Calculations on TiCuAl (#74) with DFT-r2SCAN yield a bulk modulus B of 134 GPa. Calculations on ScZrN2 (#166) with DFT-r2SCAN yield a bulk modulus B of 237 GPa. With DFT-r2SCAN, we obtain for In3O3(PO4) (#160) a bulk modulus B of 120 GPa. With DFT-r2SCAN, we obtain for BaSrRhO4 (#107) a bulk modulus B of 128 GPa.